Crystal, Symmetry, Functional, Result
Fe2Pd6B, Fm-3m, r2SCAN, net spin moment 0.00 μ_B/atom
CoPd2S4, Imma, r2SCAN, shear elastic modulus 34.2 GPa; tensile modulus 93.8 GPa; Poisson ratio 0.37; mass density 5.67 g/cm3; bulk modulus 120 GPa; universal anisotropy index A^U 0.11
Zr2Rh3Sn2, R3m, r2SCAN, d ln M/d ln V 0.34; bulk modulus 162 GPa
natrochalcite-type NaNi2Mo2O10H3, -, r2SCAN+U, V/N 11.0 Å³ per atom
La2Pt4Ge3P, Pm, r2SCAN, minimum Pt–P interatomic distance 2.41 Å; minimum Pt–Ge interatomic distance 2.48 Å; minimum La–Pt interatomic distance 3.15 Å
K3GaSe3, P21/c, r2SCAN+rVV10, stiffness coefficient c46 -4.2 GPa
Sc3HfIr12, P4/mmm, r2SCAN, partial DOS of Sc 3d states at E_F per eV and Sc atom 0.60; partial DOS of Hf 5d states at E_F per eV and Hf atom 0.52; partial DOS of Ir 5d states at E_F per eV and Ir atom 0.96
Y6Ni2Pd, Immm, r2SCAN, interband ε_2 at 3 eV 10; interband ε_2 at 5 eV 5.6
K4ReO5, I4, r2SCAN, electron effective mass in the ab plane 5.1 m_0; m_e* along c 24 m_0
SrLa2Te4, I-42d, r2SCAN+rVV10, ab-plane hole mass 0.53 m_0; c-axis hole effective mass 5.4 m_0
LaSc2Rh, P4/mmm, r2SCAN, spectral position of the reflectivity minimum 580 nm; reflectance at the dip 60 %
SrLaAgTe2Se, Cmcm, r2SCAN+rVV10, K/μ 1.90; compressional wave velocity 3.51 km s⁻¹; speed of sound (transverse waves) 1.95 km s⁻¹; mean sound velocity v_m 2.17 km s⁻¹; Debye temperature T_D 207 K; theoretical minimum κ_L 0.42 W m⁻¹ K⁻¹
CuAuS, Cmcm, r2SCAN+SOC, valence-band spin-splitting energy 0.00 meV; valence-band spin-splitting coefficient α 0.00 eV Å; spin splitting Δ_CB 0.00 meV; k-linear conduction-band spin-splitting coefficient 0.00 eV Å
Ni2Pt3Cu3, Immm, r2SCAN, Ni-site V_zz -4.58 ×10²¹ V/m²; EFG asymmetry parameter η at the Ni site 0.31; abs(C_Q) for Ni 17.9 MHz; maximum nickel nuclear quadrupole resonance (NQR) frequency 9.11 MHz
Ba2SrAl2As4, C2/m, r2SCAN+rVV10, E_f -1.16 eV per atom
V3Ir4Al8, Pm-3m, r2SCAN, abs(C_Q) for Al 6.33 MHz; maximum aluminum nuclear quadrupole resonance (NQR) frequency 1.90 MHz